DFT results

DFT (LDA) run on In2Bi (P6_3/mmc) finished: rigidity modulus = 10 GPa, E-modulus = 29 GPa
DFT (r2SCAN) run on MgAl2SiN4 (Pmn2_1) finished: rigidity modulus = 123 GPa, E-modulus = 306 GPa
DFT (r2SCAN) run on CrPt2 (P4/mmm) finished: rigidity modulus = 109 GPa, E-modulus = 282 GPa
r2SCAN+U run on Ca4MnO5 (R-3m) finished: rigidity modulus = 73 GPa, E-modulus = 184 GPa
DFT (r2SCAN) run on MgAg2In (Fm-3m) finished: rigidity modulus = 26 GPa, E-modulus = 70 GPa
DFT (r2SCAN) run on Zr3Ta3N (Fd-3m) finished: rigidity modulus = 56 GPa, E-modulus = 150 GPa
DFT (r2SCAN) run on Zr2Se (Pnma) finished: rigidity modulus = 60 GPa, E-modulus = 155 GPa
r2SCAN+D4 run on Sb2TeSe2 (R-3m) finished: rigidity modulus = 20 GPa, E-modulus = 49 GPa
DFT (r2SCAN) run on Ac2HgS4 (I-42d) finished: rigidity modulus = 16 GPa, E-modulus = 43 GPa
DFT (r2SCAN) run on smithsonite (ZnCO3) (R-3c) finished: rigidity modulus = 58 GPa, E-modulus = 153 GPa
DFT (r2SCAN) run on BaIr2O6 (R3) finished: rigidity modulus = 45 GPa, E-modulus = 116 GPa
DFT (r2SCAN) run on Nb6AuIn (Pm-3) finished: rigidity modulus = 48 GPa, E-modulus = 131 GPa
r2SCAN+rVV10 run on CuZn3InS5 (P1) finished: rigidity modulus = 31 GPa, E-modulus = 83 GPa
DFT (r2SCAN) run on LaAl (Cmcm) finished: rigidity modulus = 36 GPa, E-modulus = 88 GPa
r2SCAN+U run on Zn2Ni11O13 (Immm) finished: rigidity modulus = 102 GPa, E-modulus = 263 GPa
DFT (r2SCAN) run on Na2Ga2GeS6 (Fdd2) finished: rigidity modulus = 10 GPa, E-modulus = 27 GPa